1. gas-phase protolysis Ni(EtCp)2 + HCOOH → Ni(EtCp)(HCOO) + EtCpH, EtCpH: 1-ethylcyclopentadiene: ωB97X-D3(BJ) reaction entropy at 298 K and 1 bar 27.4 J/(mol K), zero-point contribution to the reaction enthalpy -1.9 kJ/mol
2. gas-phase protolysis Co(EtCp)2 + N2H4 → Co(NH2NH)(EtCp) + EtCpH, EtCpH: 1-ethylcyclopentadiene: ωB97X-D3(BJ) reaction entropy at 298 K and 1 bar 32.9 J/(mol K), zero-point contribution to the reaction enthalpy -1.1 kJ/mol
3. the gas-phase oxidative addition IrH(PF3)3 + SiH4 → IrH2(SiH3)(PF3)3: ωB97X-D3(BJ) reaction entropy at 298 K and 1 bar -160.9 J/(mol K), zero-point contribution to the reaction enthalpy 11.0 kJ/mol
4. gas-phase reaction Si(CH3)3(NHSi(CH3)3) + SiH3NHSiH3 → Si(CH3)3(N(SiH3)2) + Si(CH3)3(NH2), second reactant: a molecular model of an imide bridge; surface modeled: silicon nitride: ωB97X-D3(BJ) reaction entropy at 298 K and 1 bar 4.0 J/(mol K)